{"compound": "In₉Ag₂Sr₃", "space_group": "C2/m", "system": "point defect Hᵢ (q = 0), supercell of 28 atoms", "method": "HSE06", "DOS near EF (about ±0.4 eV) [states/eV per atom]": 0.235}
{"compound": "Cu₃PtCo", "space_group": "Cm", "method": "PET-OMat-S (machine-learned potential)", "shear modulus (VRH average) [GPa]": 66.18, "Young's modulus (Voigt–Reuss–Hill average) [GPa]": 175.6, "VRH Poisson's ratio": 0.327, "longitudinal wave speed cL in a polycrystal [km s⁻¹]": 4.694, "polycrystalline transverse sound velocity [km s⁻¹]": 2.381, "θD from the mean sound velocity [K]": 341.0}
{"compound": "NiAs-type aluminum arsenide", "space_group": "P6₃/mmc", "system": "point defect Hf_Al, on 1 of 18 sublattice sites", "method": "r²SCAN", "remark": "doubtful", "DOS near EF (about ±0.4 eV) [states/eV per atom]": 0.111}
{"compound": "Bi₂GaHf₆(101̄0) surface", "space_group": "P6̄2m", "system": "13.1 Å thick film", "method": "LDA", "workfunction [eV]": 4.04}
{"compound": "AuKCl₂(112̄0) surface", "space_group": "P6₃/mmc", "system": "12.4 Å thick film", "method": "GGA-PBEsol", "electron affinity [eV]": 2.46}
{"compound": "LiAlSe₂ (lithium aluminum selenide)", "space_group": "Pna2₁", "system": "(0 1 0)-oriented surface, 16.5 Å thick film", "method": "LDA", "electron affinity [eV]": 3.55}
{"compound": "K3TiTa2O9", "space_group": "P-3m1", "system": "neutral Ti-on-Ta antisite, 30-atom cell", "method": "r²SCAN", "average outward displacement of the defect's nearest neighbors [Å]": -0.011, "maximum host-atom displacement Δr_max [Å]": 0.075}
{"compound": "Ni₅Pd₃PtFe₃", "space_group": "Pm", "system": "point defect Ni_Pd (q = 0) (next to 4 Fe, 3 Ni, 3 Pd and 2 Pt), 24 atoms per supercell, pure elements as reference", "method": "r²SCAN", "formation energy [eV]": 0.05}
{"compound": "PtCaP", "space_group": "P2₁3", "system": "point defect Nᵢ (q = 0), 24 atoms per supercell, pure elements as reference", "method": "r²SCAN", "formation energy [eV]": 0.68}
{"compound": "L12 TiPt3", "space_group": "Pm-3m", "system": "Re substituting for Pt, 1 in 24", "method": "HSE06", "DOS near EF (about ±0.4 eV) [states/eV per atom]": 0.284}
{"compound": "Cd₅Rb₂As₄", "space_group": "Cmcm", "system": "point defect V_Cd (q = 0) (site 1 of 3), 44 atoms per supercell, pure elements as reference", "method": "r²SCAN", "formation energy [eV]": 1.75}
{"compound": "SnAg₂Se₃(0 1 0) surface", "space_group": "Cmc2₁", "system": "3.7 Å thick film", "method": "GGA-PBEsol", "electron affinity [eV]": 4.37}
{"compound": "Ga₃PtBa(1 0 0) surface", "space_group": "I4mm", "system": "13.4 Å thick film", "method": "HSE06", "DOS near EF (about ±0.2 eV) [states/eV per atom]": 0.484}
{"compound": "Mo₂TiSiC₄", "space_group": "P3m1", "system": "point defect V_Ti (q = 0), 32 atoms per supercell, pure elements as reference", "method": "r2SCAN+D3(BJ)-ATM", "formation energy [eV]": 5.72}
{"compound": "Fr2PdBr6", "space_group": "Fm-3m", "system": "Co substituting for Pd, 1 in 4", "method": "HSE06", "remark": "doubtful", "maximum site-projected spin moment [Bohr magnetons]": 0.124}
{"compound": "InAu₃", "system": "thin film exposing the (001) face, thickness of about 10 Å, with substitution of the outermost In by Sb", "method": "LDA+SOC", "remark": "doubtful", "DOS near EF (about ±0.2 eV) [states/eV per atom]": 0.344}
{"compound": "ZnAuTi₄(1 1 0) surface", "space_group": "P4/mmm", "system": "4.2 Å thick film", "method": "r²SCAN", "DOS near EF (about ±0.2 eV) [states/eV per atom]": 1.502}
{"compound": "V₆Ti₂C₄As₃P", "space_group": "Cm", "method": "r²SCAN", "remark": "doubtful: the average over energy may be far from the value at the Fermi level itself, and can even change the other way", "DOS near EF (about ±0.4 eV) [states/eV per atom]": 0.410}
{"compound": "SnPt₇", "space_group": "Fm3̄m", "system": "point defect V_Pt (q = 0) (next to 12 Pt), 32-atom cell, Pt-rich growth conditions", "method": "HSE06", "remark": "doubtful: it includes the strain energy of another functional's geometry", "formation energy [eV]": 1.25}
{"compound": "Al₃Ru₂", "space_group": "I4/mmm", "system": "point defect Li_Ru, with 25% lithium", "method": "HSE06", "DOS near EF (about ±0.4 eV) [states/eV per atom]": 0.256}
{"compound": "stannite copper cadmium tin selenide", "space_group": "I4̄2m", "system": "point defect Mn_Cu, with 10% manganese", "method": "LDA", "remark": "doubtful: the moment doesn't fit the electron count, so bands are partly filled on this k-mesh", "total magnetic moment per cell [Bohr magnetons]": 4.491, "maximum site-projected spin moment [Bohr magnetons]": 4.531}
{"compound": "IrNi5", "space_group": "Cm", "system": "(010) surface, 5.1 Å film", "method": "GGA-PBEsol", "workfunction [eV]": 4.77}
{"compound": "Zn₈SeTe₇", "space_group": "P3m1", "system": "point defect V_Zn (q = 0) (site 3 of 8), supercell of 48 atoms", "method": "r²SCAN", "remark": "doubtful: the moment doesn't fit the electron count, so bands are partly filled on this k-mesh", "total magnetic moment per cell [Bohr magnetons]": 1.236, "maximum site-projected spin moment [Bohr magnetons]": 0.193}
{"compound": "Ta2Nb3VN6", "space_group": "P-6m2", "system": "Pb substituting for Nb (site 2 of 2), 1 in 12", "method": "HISS", "DOS near EF (about ±0.4 eV) [states/eV per atom]": 0.202}